Simulation summary

HfCuGe2 (P4/nmm, No. 129), (112) slab, Ge termination above Hf2Cu2Ge2 / r²SCAN / shift of the outer Ge atoms toward the vacuum, relative to the slab midplane 0.13 angstrom
Au4Ga (Cmmm, No. 65), (110) slab, Au termination above Au and Ga / r²SCAN / shift of the outer Au atoms toward the vacuum, relative to the slab midplane -0.52 angstrom
Heusler Co2MnGa (Fm-3m), (111) surface, ending in half a plane of Mn over Co / r²SCAN / shift of the outer Mn atoms toward the vacuum, relative to the slab midplane -0.03 angstrom
Mg2ZrO4 (C2/m, No. 12), (100) slab, O termination above Mg / r²SCAN / shift of the outer O atoms toward the vacuum, relative to the slab midplane -0.05 angstrom
ScHf3S6 (C2/m, No. 12), (131) slab, ScHf3S6 termination above ScHf3S6 / r²SCAN / shift of the outer Sc atoms toward the vacuum, relative to the slab midplane -0.14 angstrom
Eu2Cu(SO4)2(TeO3)2 (P-1, No. 2), (001) slab, Eu termination above O / r²SCAN / shift of the outer Eu atoms toward the vacuum, relative to the slab midplane -0.54 angstrom
LaInIrO6 (P-31c), (10-10) surface, ending in In (out of InIrO2) over 2 O, IrO2 (out of InIrO2), 2 O, 2 La, 2 O and InIrO2 / r²SCAN / shift of the outer In atoms toward the vacuum, relative to the slab midplane -0.27 angstrom
Ba2Ca2Ni3C5 (C2/m, No. 12), (20-1) slab, a half layer of NiC termination above Ba / r²SCAN / shift of the outer Ni atoms toward the vacuum, relative to the slab midplane -0.35 angstrom / shift of the outer C atoms toward the vacuum, relative to the slab midplane -0.19 angstrom
ThSi2-type YSi2 (I41/amd), (105) surface, ending in Si over Y, Si and Si / r²SCAN / shift of the outer Si atoms toward the vacuum, relative to the slab midplane 0.03 angstrom
TmCd2 (P6/mmm, No. 191), (0001) slab, a half layer of Tm termination above 2 Cd / r²SCAN / shift of the outer Tm atoms toward the vacuum, relative to the slab midplane -0.34 angstrom
xenotime holmium phosphate, (100) slab, O termination above HoPO2 / r²SCAN / shift of the outer O atoms toward the vacuum, relative to the slab midplane -0.02 angstrom
Ba5Hf4S13 (I4/mmm), (102) surface, ending in BaS over HfS2 / r2SCAN+rVV10 / shift of the outer Ba atoms toward the vacuum, relative to the slab midplane -0.41 angstrom / shift of the outer S atoms toward the vacuum, relative to the slab midplane -0.34 angstrom